{"formula": "CH3CH* → CH3* + CH* on Al-terminated Ni2Al3(10-11)", "xc": "harmonic transition-state theory on RPBE//rev-vdW-DF2", "log10 of the forward rate coefficient in s⁻¹ at 200 °C": -3.7, "log10 of the forward rate coefficient in s⁻¹ at 300 °C": -0.6, "log10 of the forward rate coefficient in s⁻¹ at 400 °C": 1.5, "common logarithm of the rate constant of the back reaction in s⁻¹ per site, at 300 °C and unit coverages": -10.0}
{"formula": "the reaction Si3H8* → SiH3SiH2* + SiH3* on Ni-terminated δ-Ni2Si(100) (axes b < a < c) precovered with 2.9 PF3 per nm²", "case": "1.05 nm² cell", "xc": "harmonic transition-state theory on optB88-vdW//rev-vdW-DF2", "remark": "the same calculation in rev-vdW-DF2 missed its lab check on clean surfaces' barriers; the layer rearranges into a higher form than its reference, and a lower one may exist; an adsorbate has partly split; it may split as it lands; the barrier may be too low, as DFT didn't follow the whole path", "log10 of the forward rate coefficient in s⁻¹ at 200 °C": 9.5, "log10 of the forward rate coefficient in s⁻¹ at 300 °C": 10.0, "log10 of the forward rate coefficient in s⁻¹ at 400 °C": 10.4}
{"formula": "reaction Al(CH3CH(CH2)CH3)3Br* → Al(CH3CH(CH2)CH3)2Br* + CH3CH(CH2)CH3* on Al-terminated D023-ZrAl3(110)", "xc": "harmonic transition-state theory on rev-vdW-DF2", "remark": "this method missed its lab check on barriers; only an estimate, as no saddle converged", "log10 of the forward rate coefficient in s⁻¹ at 200 °C": 9.5, "log10 of the forward rate coefficient in s⁻¹ at 300 °C": 10.1, "log10 of the forward rate coefficient in s⁻¹ at 400 °C": 10.5, "common logarithm of the rate constant of the back reaction in s⁻¹ per site, at 300 °C and unit coverages": 4.5}
{"formula": "surface reaction Al(CH3)2Cl* + NiCl2* ⟶ Al(CH3)2Cl2* + NiCl* on the Al-terminated NiAl(100) slab", "xc": "harmonic transition-state theory on RPBE//rev-vdW-DF2", "remark": "only an estimate, as no saddle converged; further bonds break past the saddle", "base-10 logarithm of the per-site forward rate constant in s⁻¹ at 200 °C and unit coverages": 8.1, "base-10 logarithm of the per-site forward rate constant in s⁻¹ at 300 °C and unit coverages": 8.9, "base-10 logarithm of the per-site forward rate constant in s⁻¹ at 400 °C and unit coverages": 9.5, "common logarithm of the rate constant of the back reaction in s⁻¹ per site, at 300 °C and unit coverages": 9.1}
{"formula": "reaction Ru(C6H6)(tmm)* → Ru(cyclo[CCHCHCHCHCH])(tmm)* + H* on Ru(0001) precovered with 10.1 O per nm²", "case": "1.59 nm² cell, tmm: trimethylenemethane", "xc": "harmonic transition-state theory on rev-vdW-DF2", "remark": "this method missed its lab check on clean surfaces' barriers; may be too fast, as any rise to the separated fragments isn't counted", "log10 of the forward rate coefficient in s⁻¹ at 200 °C": 4.5, "log10 of the forward rate coefficient in s⁻¹ at 300 °C": 6.0, "log10 of the forward rate coefficient in s⁻¹ at 400 °C": 7.1}
{"formula": "OCHCHCO* → OCCHCO* + H* on Rh(100)", "xc": "harmonic transition-state theory on r²SCAN+rVV10//rev-vdW-DF2", "remark": "the same calculation in rev-vdW-DF2 missed its lab check on barriers", "log10 of the forward rate coefficient in s⁻¹ at 200 °C": 6.3, "log10 of the forward rate coefficient in s⁻¹ at 300 °C": 7.6, "log10 of the forward rate coefficient in s⁻¹ at 400 °C": 8.5, "common logarithm of the rate constant of the back reaction in s⁻¹ per site, at 300 °C and unit coverages": 7.4, "log10 γ at 300 °C, γ = reaction probability per gas-surface collision": 0.0}
{"formula": "reaction Ir(EtCp)(CO)2* + H* → Ir(CO)2* + EtCpH* on Ir(111)", "case": "EtCpH: 1-ethylcyclopentadiene", "xc": "harmonic transition-state theory on RPBE//rev-vdW-DF2", "remark": "an adsorbate's ring lies on the surface, and has nearly left its metal; the saddle is only one stage's, and another may be higher; DFT didn't follow the whole path", "base-10 logarithm of the per-site forward rate constant in s⁻¹ at 200 °C and unit coverages": -5.0, "base-10 logarithm of the per-site forward rate constant in s⁻¹ at 300 °C and unit coverages": -2.0, "base-10 logarithm of the per-site forward rate constant in s⁻¹ at 400 °C and unit coverages": 0.1}
{"formula": "reaction Ta(N(CH3)2)4(NH)* + H* → Ta(N(CH3)2)3(NH)* + HN(CH3)2* on N-terminated ε-TaN(10-11)", "xc": "harmonic transition-state theory on optB88-vdW//rev-vdW-DF2", "remark": "the same calculation in rev-vdW-DF2 missed its lab check on barriers", "base-10 logarithm of the per-site forward rate constant in s⁻¹ at 200 °C and unit coverages": -11.2, "base-10 logarithm of the per-site forward rate constant in s⁻¹ at 300 °C and unit coverages": -7.0, "base-10 logarithm of the per-site forward rate constant in s⁻¹ at 400 °C and unit coverages": -4.0, "common logarithm of the rate constant of the back reaction in s⁻¹ per site, at 300 °C and unit coverages": -17.3}
{"formula": "reaction Cu(P(CH3)3)(acac)* → Cu(P(CH3)3)* + acac* on Al-terminated θ-CuAl2(001) precovered with 5.5 CH3 per nm²", "case": "1.83 nm² cell, acac: acetylacetonate", "xc": "harmonic transition-state theory on rev-vdW-DF2", "remark": "this method missed its lab check on clean surfaces' barriers; the surface itself rearranges; the layer rearranges into a higher form than its reference, and a lower one may exist; it may split as it lands; only an estimate, as no saddle converged; may be too fast, as any rise to the separated fragments isn't counted", "log10 of the forward rate coefficient in s⁻¹ at 200 °C": 11.9, "log10 of the forward rate coefficient in s⁻¹ at 300 °C": 12.1, "log10 of the forward rate coefficient in s⁻¹ at 400 °C": 12.2}
{"formula": "the reaction Si3H8* → SiH3SiH2SiH2* + H* on Si-terminated tetragonal MoSi2(112) precovered with 4.0 PF3 per nm²", "case": "1.24 nm² cell", "xc": "harmonic transition-state theory on RPBE//rev-vdW-DF2", "remark": "the surface itself rearranges; the layer rearranges into a lower form than its reference; an adsorbed state may be short-lived; the layer has a lower arrangement that the search missed; counts from the reactant's rearranged layer; the top may be too high, as its layer is in a higher form than the reactant's; the search may have missed a lower arrangement of the layer; the reactant is unbound in this method, so this means little", "log10 of the forward rate coefficient in s⁻¹ at 200 °C": 7.2, "log10 of the forward rate coefficient in s⁻¹ at 300 °C": 8.0, "log10 of the forward rate coefficient in s⁻¹ at 400 °C": 8.5}
{"formula": "CH3OH* → CH3O* + H* on Mo(321) precovered with 1.2 C6H6/nm²", "case": "slab area 1.67 × 10⁻¹⁴ cm² per cell", "xc": "harmonic transition-state theory on optB88-vdW//rev-vdW-DF2", "remark": "the same calculation in rev-vdW-DF2 missed its lab check on clean surfaces' barriers", "log10 of the forward rate coefficient in s⁻¹ at 200 °C": 11.1, "log10 of the forward rate coefficient in s⁻¹ at 300 °C": 11.4, "log10 of the forward rate coefficient in s⁻¹ at 400 °C": 11.7, "common logarithm of the rate constant of the back reaction in s⁻¹ per site, at 300 °C and unit coverages": -5.3}
{"formula": "reaction Ta(Cp)* → Ta(cyclo[CCHCHCHCH])* + H* on Si-terminated TaSi2(10-12) precovered with 11.8 Si per nm²", "case": "slab area 1.53 × 10⁻¹⁴ cm² per cell", "xc": "harmonic transition-state theory on r²SCAN+rVV10//rev-vdW-DF2", "remark": "the same calculation in rev-vdW-DF2 missed its lab check on clean surfaces' barriers", "log10 of the forward rate coefficient in s⁻¹ at 200 °C": -9.1, "log10 of the forward rate coefficient in s⁻¹ at 300 °C": -5.2, "log10 of the forward rate coefficient in s⁻¹ at 400 °C": -2.5, "common logarithm of the rate constant of the back reaction in s⁻¹ per site, at 300 °C and unit coverages": -4.3}
{"formula": "reaction CO* → C* + O* on Al-terminated γ-TiAl(110) precovered with 17.5 Al per nm²", "case": "slab area 1.37 × 10⁻¹⁴ cm² per cell", "xc": "harmonic transition-state theory on r²SCAN+rVV10//rev-vdW-DF2", "remark": "the same calculation in rev-vdW-DF2 missed its lab check on clean surfaces' barriers; the slab's lower magnetic state isn't used", "log10 of the forward rate coefficient in s⁻¹ at 200 °C": 12.2, "log10 of the forward rate coefficient in s⁻¹ at 300 °C": 12.3, "log10 of the forward rate coefficient in s⁻¹ at 400 °C": 12.4, "common logarithm of the rate constant of the back reaction in s⁻¹ per site, at 300 °C and unit coverages": -3.5, "log10 γ at 300 °C, γ = reaction probability per gas-surface collision": 0.0}
{"formula": "SiHBr2(ads) → SiHBr(ads) + Br(ads) on HfSi(210) (Si termination, b < c < a setting)", "xc": "harmonic transition-state theory on optB88-vdW//rev-vdW-DF2", "remark": "the same calculation in rev-vdW-DF2 missed its lab check on barriers", "log10 of the forward rate coefficient in s⁻¹ at 200 °C": 12.1, "log10 of the forward rate coefficient in s⁻¹ at 300 °C": 12.2, "log10 of the forward rate coefficient in s⁻¹ at 400 °C": 12.3, "common logarithm of the rate constant of the back reaction in s⁻¹ per site, at 300 °C and unit coverages": 9.7}
{"formula": "reaction SiH3Cl* → SiH3* + Cl* on Si-terminated C54-TiSi2(111) precovered with 3.9 (Cp) per nm²", "case": "slab area 1.82 × 10⁻¹⁴ cm² per cell", "xc": "harmonic transition-state theory on rev-vdW-DF2", "remark": "this method missed its lab check on clean surfaces' barriers; the layer has a lower arrangement that the search missed; the surface itself rearranges; DFT didn't follow the whole path", "log10 of the forward rate coefficient in s⁻¹ at 200 °C": -0.4, "log10 of the forward rate coefficient in s⁻¹ at 300 °C": 1.6, "log10 of the forward rate coefficient in s⁻¹ at 400 °C": 3.0, "log10 of the reactive sticking coefficient at 300 °C, neglecting site blocking by the layer": -10.7}
{"formula": "conversion of Co(acac)3 adsorbed on Co(0001) to surface-bound Co(CH3C(O)CHC(CH2)O)(acac)2 plus one hydrogen adatom", "case": "acac: acetylacetonate", "xc": "harmonic transition-state theory on rev-vdW-DF2", "remark": "this method missed its lab check on barriers; close to its periodic image, so may depend on the cell's size; the barrier may be far too high, as the path may not begin at the reactant's lowest pose; it probably has a faster way to split", "log10 of the forward rate coefficient in s⁻¹ at 200 °C": 7.1, "log10 of the forward rate coefficient in s⁻¹ at 300 °C": 8.0, "log10 of the forward rate coefficient in s⁻¹ at 400 °C": 8.7, "common logarithm of the rate constant of the back reaction in s⁻¹ per site, at 300 °C and unit coverages": 5.1, "log10 γ at 300 °C, γ = reaction probability per gas-surface collision": 0.0}